Computed values

amorphous In-Ga oxide (In:Ga = 2:1), O atom (neighbours Ga at 2.02 Å (which has 5 O), Ga at 2.02 Å (5 O), In at 2.11 Å (5 O), In at 2.36 Å (6 O); 3.03 Å from the defect) at an O vacancy (charge 0; the missing O was bonded to 2 In and 2 Ga; nearest metals In at 1.8 Å, Ga at 1.8 Å, In at 2.1 Å, Ga at 2.3 Å and Ga at 3.7 Å)
functional: r2SCAN
remark: such values missed their lab check; a learned potential made the glass
¹⁷O NMR quadrupolar coupling parameter C_Q: -2.30 MHz
asymmetry parameter η of the electric field gradient tensor: 0.54

amorphous mixed oxide of indium, gallium and zinc in the atomic proportions 2:1:2, O atom (bonded to 1 In, 2 Ga and 1 Zn; 3.33 Å from the defect) at an O vacancy (charge +2; the missing O was bonded to 2 In and 1 Ga; nearest metals Ga at 2.0 Å, In at 2.4 Å, In at 2.4 Å, Zn at 3.1 Å and Ga at 3.3 Å)
functional: LAK on r²SCAN geometries
remark: such values missed their lab check; a learned potential made the glass
¹⁷O NMR quadrupolar coupling parameter C_Q: 1.18 MHz

amorphous In-Zn oxide (In:Zn = 1:2), O atom (bonded to 1 In and 3 Zn at 1.93 to 2.11 Å), defect-free, quenched sample 4
functional: LAK on r²SCAN geometries
remark: such values missed their lab check; a learned potential made the glass
¹⁷O NMR quadrupolar coupling parameter C_Q: 2.67 MHz

amorphous Ga-Zn oxide (Ga:Zn = 2:1), O atom (bonded to 1 Ga and 2 Zn; 2.76 Å from the defect) at an O vacancy holding two H (charge +2; as one H on metal and a hydroxyl; the missing O was bonded to 2 Ga and 2 Zn; nearest metals Ga at 1.7 Å, Ga at 2.3 Å, Zn at 2.4 Å, Zn at 2.5 Å and Ga at 3.5 Å)
functional: r2SCAN
remark: such values missed their lab check; a learned potential made the glass
¹⁷O NMR quadrupolar coupling parameter C_Q: -4.58 MHz
asymmetry parameter η of the electric field gradient tensor: 0.89

amorphous In-Ga-Zn oxide (In:Ga:Zn = 2:1:3), O atom (bonded to 3 In; 2.99 Å from the defect) at an O vacancy with one H 3.7 Å away (charge +1; as H on metal; the missing O was bonded to 3 In and 2 Zn; the metals nearest to the vacant site are Zn at 2.2 Å, In at 2.2 Å, In at 2.3 Å, In at 2.5 Å and Zn at 2.5 Å)
functional: HSE06 on r²SCAN geometries
remark: such values missed their lab check; a learned potential made the glass
¹⁷O NMR quadrupolar coupling parameter C_Q: 5.64 MHz

amorphous mixed oxide of indium, gallium and zinc in the atomic proportions 1:1:2, O atom (bonded to 2 In and 1 Ga; 2.96 Å from the defect) at interstitial H (charge -1; as a hydroxyl; nearest metals Zn at 2.5 Å, Zn at 2.6 Å, Zn at 2.6 Å, Zn at 2.6 Å and In at 2.7 Å)
functional: r2SCAN
remark: such values missed their lab check; a learned potential made the glass; it may ionize in a larger cell; metals trap two of the electrons, and in HSE06 such forms are almost never as stable as charge +1; includes a lasting rearrangement of the glass
¹⁷O NMR quadrupolar coupling parameter C_Q: 4.86 MHz
asymmetry parameter η of the electric field gradient tensor: 0.75

amorphous indium zinc oxide with an atomic In:Zn ratio of 1:3, O atom (bonded to 4 Zn; 3.10 Å from the defect) at two interstitial H from a split H2 (charge 0; as one H on metal and a hydroxyl; the metals nearest to either H are Zn at 1.6 Å, Zn at 1.7 Å, Zn at 2.5 Å, Zn at 2.5 Å and In at 2.7 Å)
functional: r2SCAN
remark: such values missed their lab check; a learned potential made the glass; includes a lasting rearrangement of the glass
¹⁷O NMR quadrupolar coupling parameter C_Q: 1.76 MHz
asymmetry parameter η of the electric field gradient tensor: 0.22

amorphous mixed oxide of indium, gallium and zinc in the atomic proportions 1:3:6, O atom (neighbours Ga at 1.82 Å (which has 4 O), Zn at 1.91 Å (4 O), In at 2.17 Å (5 O); 2.77 Å from the defect) at interstitial H (charge -1; as H on metal; nearest metals In at 1.8 Å, Zn at 1.9 Å, Zn at 2.5 Å, Zn at 3.0 Å and Zn at 3.0 Å)
functional: HSE06 on r²SCAN geometries
remark: such values missed their lab check; a learned potential made the glass; usually not the lowest form at this charge
¹⁷O NMR quadrupolar coupling parameter C_Q: 4.72 MHz
asymmetry parameter η of the electric field gradient tensor: 0.27